Computed values

AgTa3V2O13 (P1, no. 1) / r2SCAN+rVV10 / ΔE_f: -2.68 eV/atom
NbMnFe2Sn8 (P422, no. 89) / r2SCAN+rVV10 / ΔE_f: 0.02 eV/atom
CuSc27N26 (Fm-3m, no. 225), spin-paired calculation / r2SCAN / ΔE_f: -2.05 eV/atom
ScTaC (F-43m, no. 216) / r2SCAN / ΔE_f: -0.56 eV/atom
diiron nitride (Pnnm, no. 58) / r2SCAN / ΔE_f: 0.00 eV/atom; vs expt.: Fe2N (phase not stated): formation enthalpy -3.8 kJ/mol (298 K)
trimanganese silicide (I4/mmm, no. 139) / r2SCANh / ΔE_f: -0.11 eV/atom; vs expt.: Mn3Si (Fm-3m): formation enthalpy -136.8 kJ/mol, or -0.35451 eV/atom
Hf7Al3B20 (P6/mmm, no. 191) / r2SCAN / ΔE_f: -0.71 eV/atom
LaY3Hf2Ta2N10 (Amm2, no. 38) / r2SCAN / ΔE_f: -1.70 eV/atom
HfTa2GeC2 (P63/mmc, no. 194) / r2SCAN / ΔE_f: -0.72 eV/atom
MgAs2 (I4122, no. 98) / r2SCAN / ΔE_f: -0.42 eV/atom
B2SeS (P2/m) / HSE06+D3 / ΔE_f: -0.36 eV/atom
AgCuCdGeS4 (I-4, no. 82) / HSE06+D3 / ΔE_f: -0.47 eV/atom
Y2TeSe (P63/mmc, no. 194) / r2SCAN+rVV10 / ΔE_f: -1.85 eV/atom
1T-titanium ditelluride / r2SCAN+D4 / ΔE_f: -0.83 eV/atom; vs expt.: formation enthalpy -50.9 kcal/mol, or -0.736 eV/atom
Ti3Au2ZnGa6 (P4/mmm, no. 123) / r2SCAN+rVV10 / ΔE_f: -0.43 eV/atom
KLaMgWO6 (Pc) / r2SCAN / ΔE_f: -2.88 eV/atom
NaMg2Zr5N4 (P-3m1) / r2SCAN / ΔE_f: -1.28 eV/atom
yttrium metaborate (Pbcn, no. 60) / r2SCAN+rVV10 / ΔE_f: -3.01 eV/atom
NiPd2Al2Si (P212121) / r2SCAN / ΔE_f: -0.70 eV/atom
Ir8ZnGa5As (P4mm, no. 99) / r2SCAN / ΔE_f: -0.33 eV/atom
LaTeF (P63/mmc, no. 194) / r2SCAN+rVV10 / ΔE_f: -3.09 eV/atom
Cu2BeSnSe4 (I-4, no. 82) / HSE06 / ΔE_f: -0.54 eV/atom
CaInN (P4/nmm, no. 129) / r2SCAN / ΔE_f: -0.69 eV/atom
CaIn2Te2Se2 (R-3m, no. 166) / HSE06+D3 / ΔE_f: -0.96 eV/atom
strontium gallate (Fd-3m, no. 227) / r2SCAN / ΔE_f: -2.23 eV/atom
Lu15NiScTi7O40 (P1, no. 1) / r2SCAN / ΔE_f: -3.49 eV/atom
MgScHf2N4 (I-4m2, no. 119) / r2SCAN / ΔE_f: -1.89 eV/atom
NaCu5 (P6/mmm, no. 191) / r2SCAN / ΔE_f: 0.09 eV/atom
LaB2C (R-3m, no. 166) / PBEsol / ΔE_f: -0.45 eV/atom
Sc3Hf3Hg2PbB8N (P3m1) / r2SCAN / ΔE_f: -0.93 eV/atom
TlBi15O8F32 (P1, no. 1) / r2SCAN+rVV10 / ΔE_f: -2.35 eV/atom
Zr4Se7S (P3m1, no. 156) / r2SCAN+rVV10 / ΔE_f: -1.60 eV/atom